Calculated properties

formula; system; theory; remark; result
defective TiO2 (structure type α-PbO2) with 1 O missing and 1 Ti substituted by Mg in 12 f.u.; space group P1, fully optimized lattice, most stable atomic arrangement found; r²SCAN+rVV10; "not checked against measurements; the α-PbO2-type cell's phonons weren't tested"; "average distance from Ti to its bonded neighbors 1.930 angstrom; effective coordination number (ECN) of titanium 5.3; average distance from Mg to its bonded neighbors 1.982 angstrom; effective coordination number (ECN) of magnesium 5"
TiO2 anatase; biaxially strained (101) film, ε = 0%, space group I41/amd; r²SCAN+rVV10; not checked against measurements; "average distance from Ti to its bonded neighbors 1.945 angstrom; shortest Ti–X bond (X = any bonded atom) 1.929 angstrom; effective coordination number (ECN) of titanium 6; maximum displacement of titanium atoms from their ideal sites 0.00 angstrom; maximum displacement of oxygen atoms from their ideal sites 0.00 angstrom"